Al-doped m-HfO2 (P21/c), 6.25 cat% Al, with 1.56% compensating O vacancies, on a (001) polar-phase template at +3% epitaxial strain, in its own energetically favored orientation, one Hf30Al2O63 quasirandom configuration | r2SCAN+rVV10 | effective coordination number (ECN) of Al 5.0 | average bond length of Al 1.919 Å | effective coordination number (ECN) of Hf 6.5 | average bond length of Hf 2.122 Å | effective coordination number (ECN) of O 3.3 | average bond length of O 2.110 Å
wurtzite AlN with Mg on 16.7% of the cation sites and Hf on 16.7% of the cation sites, (0001) film at -3% biaxial strain, one quasi-random Al32Mg8Hf8N48 cell, single domain | DFT (LDA) (remark: the same calculation in r2SCAN+rVV10 missed its lab check) | substrate-clamped piezoelectric constant d33,f in the out-of-plane direction 5.57 pm/V
3C-SiC (F-43m), Sc on C's site, charge +3, Sc relaxed off the site, like an interstitial beside a vacancy, no free-carrier scattering, 1e20 defects/cm³ | PBEsol (partly with r2SCAN force constants) + T-matrix and Boltzmann transport (remark: the same calculation in r2SCAN missed its lab check on dopants that give free carriers; the defect's scattering is probably a little low; from a small supercell, whose images affect the defect strongly) | κL at 200 K 187 W/mK | κL at 400 K 122 W/mK | κL at 600 K 93.4 W/mK
reaction Ru(dmbd)(CO)3* → Ru(dmbd)(CO)2* + CO* on Ru(0001) precovered with 0.6 dmbd per nm², 1.59 nm² cell, dmbd: 2,3-dimethylbutadiene | harmonic transition-state theory on rev-vdW-DF2 (remark: this method missed its lab check on clean surfaces' barriers; may be too fast, as any rise to the separated fragments isn't counted) | decadic logarithm of the reactive sticking coefficient at 300 °C in the absence of blocking by the layer 0.0
the reaction SiF2* → SiF* + F* on Si-terminated hexagonal MoSi2(10-11) | optB88-vdW//rev-vdW-DF2 (remark: the same calculation in rev-vdW-DF2 missed its lab check) | activation barrier relative to the adsorbed reactant 0.41 eV | transition-state energy relative to the gas-phase reactant -1.70 eV
methylated a-SiO2 representing SiOCH, with surface densities of 2.8 nm⁻² for Si-CH3 and 1.4 nm⁻² for OH, reaction O-H* + Ge2H6 → O-GeH2(GeH3)* + H2, supercell area 1.45 nm², p_gas = 10 Pa | transition-state theory on HSE06-D3(BJ)//r2SCAN+rVV10 (remark: r2SCAN+rVV10 missed its lab check on sticking probabilities; one patch of a glass that a learned potential made; the slab may have a lower form) | lg(r_net / s⁻¹) per site, competing pathways excluded, T = 150 °C -16.7 | lg(r_net / s⁻¹) per site, competing pathways excluded, T = 250 °C -13.5 | lg(r_net / s⁻¹) per site, competing pathways excluded, T = 350 °C -11.3 | lg(r_net / s⁻¹) per site, competing pathways excluded, T = 450 °C -9.7
bare MgO(100) surface, C atom (in C5H7O2; bonded to O and 2 C; one of 2 alike) of reacted acetylacetone (enol) (split into C5H7O2 (on Mg) and H (on O)), adsorbed at an areal density of 0.71/nm² | PBEsol ΔSCF on r2SCAN+rVV10 geometries (remark: not checked against measurements; other products may be lower; less sure, as electrons probably drifted into a level that the hole pulls down) | shift in carbon 1s binding energy from that of carbon bonded to O and 2 C in gaseous acetylacetone at heavy-atom distances of 1.31, 1.38 and 1.49 Å -1.74 eV
isolated neutral V–Pt atom pair, ΔE = E_pair − ΣE_atom, lowest electronic state identified | scalar-relativistic LDA (remark: not checked against measurements; lacks spin-orbit coupling, which matters here) | potential energy of interaction with the atoms 1 Å apart 139.2 eV | potential energy of interaction with the atoms 1.1 Å apart 82.92 eV | potential energy of interaction with the atoms 1.2 Å apart 48.24 eV | potential energy of interaction with the atoms 1.3 Å apart 26.70 eV | potential energy of interaction with the atoms 1.4 Å apart 13.40 eV | potential energy of interaction with the atoms 1.5 Å apart 5.273 eV